DFT results

When monoclinic ordered W₀.₅Mo₀.₅ (P2₁/m) is calculated with r²SCAN, the density of electronic states at ε_F is 0.46 per eV per atom. We ran r2SCAN+rVV10 on orthorhombic Cd(IO₃)₂ (P2₁2₁2₁) and found that its electron effective mass along b is 1.1 m_0, its electron effective mass m_e* along the c direction is 1.2 m_0 and its electron mass parallel to the a-axis is 5.5 m_0.